Calculated properties

rev-vdW-DF2 predicts that PbSnS3 [R3m, #160] (+0.8% biaxial strain in the (0001) plane) has a lattice strain Δd/d_0 of the (0001) planes of -1.489 %.
PBE gives CdMg4S4Te [R3m] (-1% biaxial strain in the (0001) plane) a lattice strain Δd/d_0 of the (0001) planes of 0.796 %.
r2SCAN+D3(BJ) predicts that ordered Hf0.5Ti0.5SeTe [P3m1, #156] (-1.5% biaxial strain in the (0001) plane) has a lattice strain Δd/d_0 of the (0001) planes of 0.795 %.
PBEsol gives WMoSi2C4 [P3m1] (-0.5% biaxial strain in the (0001) plane) a lattice strain Δd/d_0 of the (0001) planes of 0.303 %.
PBEsol gives NaGdSSe [R3m] (+1.5% biaxial strain in the (0001) plane) a lattice strain Δd/d_0 of the (0001) planes of -1.206 %.
PBEsol gives InGaPSb [P3m1] (+1.2% biaxial strain in the (0001) plane) a lattice strain Δd/d_0 of the (0001) planes of -0.526 %.
PBE+D3(BJ) predicts that t-tellurium (+1.5% biaxial strain in the (0001) plane) has a lattice strain Δd/d_0 of the (0001) planes of -1.143 %.
PBEsol gives In3P2Sb [P3m1] (+2% biaxial strain in the (0001) plane) a lattice strain Δd/d_0 of the (0001) planes of -1.181 %.
PBE predicts that wurtzite magnesium telluride (-0.75% biaxial strain in the (0001) plane) has a lattice strain Δd/d_0 of the (0001) planes of 0.632 %.
rev-vdW-DF2 gives Ge2SbGaTe5 [P3m1, #156] (-1% biaxial strain in the (0001) plane) a lattice strain Δd/d_0 of the (0001) planes of 1.112 %.
rev-vdW-DF2 predicts that germanium(II) sulfide [R3m, #160] (-1% biaxial strain in the (0001) plane) has a lattice strain Δd/d_0 of the (0001) planes of 1.325 %.
r2SCAN+D3(BJ) gives ordered Hf0.6Zr0.4S0.6Se1.4 [P3m1, #156] (+1.5% biaxial strain in the (0001) plane) a lattice strain Δd/d_0 of the (0001) planes of -0.700 %.
PBEsol gives Li2MgMnPd4 [R-3m, #166] (-1.2% biaxial strain in the (0001) plane) a lattice strain Δd/d_0 of the (0001) planes of 0.819 %.
PBEsol gives Ta2NbTiN4 [P3m1, #156] (+0.5% biaxial strain in the (0001) plane) a lattice strain Δd/d_0 of the (0001) planes of -0.259 %.
PBEsol predicts that AgCuAl2 [P-6m2, #187] (-1% biaxial strain in the (0001) plane) has a lattice strain Δd/d_0 of the (0001) planes of 0.586 %.
PBE+D3(BJ) gives 2H-tungsten(IV) selenide (-3% biaxial strain in the (0001) plane) a lattice strain Δd/d_0 of the (0001) planes of 1.211 %.